Calculated properties

| Crystal | Symmetry | measured | Method | Result |
|---|---|---|---|---|
| rhombohedral InTe2Y | R-3m | - | r2SCANh | calculated least direct gap 1.49 eV; calculated band gap with spin-orbit coupling 0.55 eV; density 5.57 g/cm³; energy above competing phases 26 meV/atom |
| hexagonal AlO4P | P6 | - | HSE06 | calculated least direct gap 7.53 eV |
| tetragonal GeHfO4 | I4_1/a | - | SCAN | calculated least direct gap 4.96 eV |
| cubic Ba2GaO6Ta | Fm-3m | - | HSE06 | calculated least direct gap 5.53 eV; calculated band gap with spin-orbit coupling 5.43 eV |
| triclinic Se19Ta14Te7 | P1 | - | r²SCAN | calculated least direct gap 0.13 eV; calculated band gap with spin-orbit coupling 0.00 eV |
| orthorhombic Ga3O6Tl | Pna2_1 | - | HSE06 | calculated least direct gap 2.69 eV; calculated band gap with spin-orbit coupling 2.70 eV |
| tetragonal Ba5O12Ti3 | P4/nmm | - | HSE06 | calculated least direct gap 3.29 eV |
| monoclinic MoNb2O11W | P2_1/m | - | r2SCAN+rVV10 | calculated least direct gap 2.74 eV |
| monoclinic Ca3H9La | Cm | - | r²SCAN | calculated least direct gap 1.67 eV |
| diamond-cubic Ge | Fd-3m | density 5.323 g/cm³ (diamond cubic, 293 K) | r2SCANh | calculated least direct gap 0.89 eV; density 5.33 g/cm³; energy above competing phases -2 meV/atom |
| monoclinic Be2Te3Zn | Cc | - | r2SCANh | calculated least direct gap 3.26 eV; calculated band gap with spin-orbit coupling 2.58 eV; density 5.29 g/cm³; energy above competing phases 11 meV/atom |
| tetragonal HgMgN4Si2 | I-4 | - | r²SCAN | calculated least direct gap 2.90 eV |
| MnCrTiO7 | P-3 | - | r2SCAN+U+rVV10 | calculated least direct gap 2.31 eV |
| CaMgCdTe3 | Cc | - | HSE06 | calculated least direct gap 2.90 eV; calculated band gap with spin-orbit coupling 2.69 eV |
| triclinic Cs2Mo2O7 | P-1 | - | HSE06 | calculated least direct gap 5.61 eV |
| orthorhombic F4HgS4SnSr3 | C222_1 | - | HSE06 | calculated least direct gap 2.69 eV; calculated band gap with spin-orbit coupling 2.67 eV |